Simulation summary

Cs2NaCoC6N6 [Fm-3m] by PBEsol+DMFT => calculated band-gap energy 4.49 eV
Nb$_6$SrO$_{16}$ [Amm2, orthorhombic] by HSE06 => calculated band-gap energy 3.22 eV